DFT results

## vacancy-compensated Nd-doped ZrO$_{2}$ in the antipolar Pbca structure, 18.8% Nd on cation sites, 4.69% V_O on O sites, fully relaxed, single Zr$_{26}$Nd$_{6}$O$_{61}$ SQS
r2SCAN+rVV10 results
average QTAIM atomic charge of Nd: 2.21 e
average QTAIM atomic charge of Zr: 2.67 e
average QTAIM atomic charge of O: -1.36 e